DFT results

| Compound | Case | Theory | Remark | Initial-state O 1s binding-energy shift (relative to its element's mean in the defect-free film) [eV] | Initial-state O 1s binding-energy shift (relative to the same atom without the defect) [eV] |
|---|---|---|---|---|---|
| a-GaZnO (Ga:Zn = 1:2) | O atom (bonded to 1 Ga and 3 Zn; to 1 Ga and 2 Zn without the defect; 3.31 Å from the defect) at an O vacancy holding two H (charge 0; as two H on metals; the missing O was bonded to 2 Ga and 1 Zn; nearest metals Ga at 1.8 Å, Zn at 2.0 Å, Zn at 2.5 Å, Zn at 2.6 Å and Zn at 3.5 Å) | r2SCAN meta-GGA | not checked against measurements; a learned potential made the glass; includes a lasting rearrangement of the glass; with the core hole its sign may differ | -0.66 | -0.40 |
| amorphous 1:3:2 indium-gallium-zinc oxide | O atom (bonded to 2 Ga and 1 Zn; 2.96 Å from the defect) at an O vacancy holding one H (charge +1; as H on metal; the missing O was bonded to 1 Ga and 3 Zn; nearest metals Ga at 1.7 Å, Zn at 2.1 Å, Zn at 2.1 Å, Zn at 2.3 Å and Ga at 3.0 Å) | r2SCAN meta-GGA | not checked against measurements; a learned potential made the glass; without the cell's charged background, about 0.2 eV higher per unit of positive charge; with the core hole its sign may differ | 0.41 | 0.32 |
| amorphous InGaZnO4 of low density (5.24 g/cm³) | O atom (bonded to 3 Ga; 3.46 Å from the defect) at an O vacancy holding two H (charge 0; as two H on metals; the missing O was bonded to 1 In, 1 Ga and 1 Zn; nearest metals Ga at 1.7 Å, Zn at 1.8 Å, In at 2.7 Å, Zn at 2.8 Å and In at 3.5 Å) | r2SCAN meta-GGA | not checked against measurements; a learned potential made the glass; with the core hole its sign may differ | 0.28 | -0.01 |
| amorphous In2O3 | O atom (bonded to 4 In; 3.69 Å from the defect) at interstitial H (charge +1; as a hydroxyl; nearest metals In at 2.6 Å, In at 2.6 Å, In at 2.8 Å, In at 2.8 Å and In at 3.5 Å) | r2SCAN meta-GGA | not checked against measurements; a learned potential made the glass; without the cell's charged background, about 0.2 eV higher per unit of positive charge; with the core hole its sign may differ | -0.16 | 0.08 |
| amorphous In-Ga-Zn oxide (In:Ga:Zn = 10:1:1) | O atom (bonded to 2 In, 1 Ga and 1 Zn; 3.63 Å from the defect) at an O vacancy holding two H (charge +2; as one H on metal and a hydroxyl; the missing O was bonded to 2 In, 1 Ga and 1 Zn; nearest metals In at 2.1 Å, Zn at 2.2 Å, In at 2.2 Å, Ga at 2.4 Å and Ga at 3.7 Å) | r2SCAN meta-GGA | not checked against measurements; a learned potential made the glass; without the cell's charged background, about 0.2 eV higher per unit of positive charge; with the core hole its sign may differ | 0.21 | 0.09 |
| amorphous In-Ga oxide (In:Ga = 2:1) | O atom (bonded to 3 In and 1 Ga; 2.55 Å from the defect) at interstitial H (charge -1; as H on metal; nearest metals In at 1.8 Å, In at 2.2 Å, In at 2.5 Å, In at 3.0 Å and In at 3.2 Å) | r2SCAN meta-GGA | not checked against measurements; a learned potential made the glass; usually not the lowest form at this charge; includes a lasting rearrangement of the glass; without the cell's charged background, about 0.2 eV higher per unit of positive charge; with the core hole its sign may differ | 0.09 | 0.03 |
| amorphous In-Ga-Zn oxide (In:Ga:Zn = 1:1:2) | O atom (bonded to 1 Ga and 2 Zn; 3.40 Å from the defect) at an O vacancy (charge +2; the missing O was bonded to 2 In and 2 Zn; nearest metals Zn at 2.0 Å, In at 2.4 Å, In at 2.4 Å, Zn at 3.0 Å and Ga at 3.4 Å) | r2SCAN meta-GGA | not checked against measurements; a learned potential made the glass; includes a lasting rearrangement of the glass; without the cell's charged background, about 0.2 eV higher per unit of positive charge; with the core hole its sign may differ | -0.14 | -0.11 |
| amorphous 4:1:1 indium-gallium-zinc oxide | O atom (bonded to 3 In and 1 Ga; 3.94 Å from the defect) at interstitial H (charge -1; as a hydroxyl; nearest metals In at 2.3 Å, Zn at 2.4 Å, In at 2.5 Å, Zn at 2.5 Å and In at 2.7 Å) | r2SCAN meta-GGA | not checked against measurements; a learned potential made the glass; it may ionize in a larger cell; metals trap two of the electrons, and in HSE06 such forms are almost never as stable as charge +1; without the cell's charged background, about 0.2 eV higher per unit of positive charge; with the core hole its sign may differ | 0.59 | 0.00 |
| amorphous 3:1:2 indium-gallium-zinc oxide | O atom (bonded to 1 Ga and 3 Zn; 3.49 Å from the defect) at interstitial H (charge -1; as a hydroxyl; nearest metals Zn at 2.2 Å, In at 2.5 Å, In at 2.7 Å, Ga at 3.3 Å and Ga at 3.3 Å) | r2SCAN meta-GGA | not checked against measurements; a learned potential made the glass; the structure isn't a minimum in HSE06; it may ionize in a larger cell; metals trap two of the electrons, and in HSE06 such forms are almost never as stable as charge +1; includes a lasting rearrangement of the glass; without the cell's charged background, about 0.2 eV higher per unit of positive charge; with the core hole its sign may differ | 0.17 | 0.00 |
| amorphous Ga-Zn oxide (Ga:Zn = 2:1) | O atom (bonded to 1 Ga and 2 Zn; to 1 Ga and 3 Zn without the defect; 2.58 Å from the defect) at interstitial H (charge +1; as a hydroxyl; nearest metals Ga at 2.4 Å, Ga at 2.5 Å, Zn at 2.8 Å, Zn at 2.9 Å and Zn at 3.3 Å) | r2SCAN meta-GGA | not checked against measurements; a learned potential made the glass; includes a lasting rearrangement of the glass; without the cell's charged background, about 0.2 eV higher per unit of positive charge; with the core hole its sign may differ | -0.80 | -0.52 |
| amorphous 2:1:1 indium-gallium-zinc oxide | O atom (neighbours Ga at 1.85 Å (which has 4 O), In at 2.10 Å (5 O), In at 2.17 Å (5 O); 2.63 Å from the defect) at an O vacancy holding one H (charge +1; as H on metal; the missing O was bonded to 2 In and 2 Zn; nearest metals Zn at 1.8 Å, Zn at 2.0 Å, In at 2.3 Å, In at 2.6 Å and Ga at 3.4 Å) | r2SCAN meta-GGA | not checked against measurements; a learned potential made the glass; without the cell's charged background, about 0.2 eV higher per unit of positive charge; with the core hole its sign may differ | 0.55 | 0.55 |
| amorphous 2:1:2 indium-gallium-zinc oxide | O atom (bonded to 1 In, 1 Ga and 2 Zn; 3.52 Å from the defect) at an O vacancy (charge 0; the missing O was bonded to 2 In and 2 Zn; nearest metals Zn at 1.6 Å, Zn at 1.7 Å, In at 1.9 Å, In at 2.6 Å and Ga at 3.4 Å) | r2SCAN meta-GGA | not checked against measurements; a learned potential made the glass; with the core hole its sign may differ | -0.02 | -0.16 |
| amorphous In-Ga-Zn oxide (In:Ga:Zn = 1:3:6) | O atom (bonded to 1 In and 3 Zn; 3.42 Å from the defect) at an O vacancy (charge +2; the missing O was bonded to 1 Ga and 3 Zn; nearest metals Zn at 1.9 Å, Zn at 2.4 Å, Ga at 2.8 Å, Zn at 3.0 Å and Zn at 3.1 Å) | r2SCAN meta-GGA | not checked against measurements; a learned potential made the glass; without the cell's charged background, about 0.2 eV higher per unit of positive charge; with the core hole its sign may differ | -0.03 | 0.28 |
| amorphous 2:2:1 indium-gallium-zinc oxide | O atom (of a hydroxyl; neighbours In at 2.17 Å (which has 5 O), In at 2.30 Å (6 O), In at 2.52 Å (6 O); H at 0.992 Å; 0.99 Å from the defect) at interstitial H (charge -1; as a hydroxyl; nearest metals In at 2.6 Å, Ga at 2.7 Å, In at 2.8 Å, In at 2.9 Å and In at 2.9 Å) | r2SCAN meta-GGA | not checked against measurements; a learned potential made the glass; the structure isn't a minimum in HSE06; metals trap two of the electrons, and in HSE06 such forms are almost never as stable as charge +1; includes a lasting rearrangement of the glass; without the cell's charged background, about 0.2 eV higher per unit of positive charge; with the core hole its sign may differ | 0.31 | 0.32 |
| amorphous In-Ga-Zn oxide (In:Ga:Zn = 1:4:1) | O atom (bonded to 3 Ga; 2.63 Å from the defect) at interstitial H (charge -1; as a hydroxyl; nearest metals Ga at 2.4 Å, Zn at 2.5 Å, Zn at 2.5 Å, Ga at 2.8 Å and In at 3.0 Å) | r2SCAN meta-GGA | not checked against measurements; a learned potential made the glass; it may ionize in a larger cell; metals trap two of the electrons, and in HSE06 such forms are almost never as stable as charge +1; without the cell's charged background, about 0.2 eV higher per unit of positive charge; with the core hole its sign may differ | -0.08 | 0.10 |
| a-InGaO (In:Ga = 1:5) | O atom (bonded to 3 Ga; 3.85 Å from the defect) at interstitial H (charge -1; as a hydroxyl; nearest metals Ga at 2.3 Å, Ga at 2.4 Å, In at 2.6 Å, Ga at 2.8 Å and Ga at 3.0 Å) | r2SCAN meta-GGA | not checked against measurements; a learned potential made the glass; metals trap two of the electrons, and in HSE06 such forms are almost never as stable as charge +1; without the cell's charged background, about 0.2 eV higher per unit of positive charge; with the core hole its sign may differ | -0.43 | -0.54 |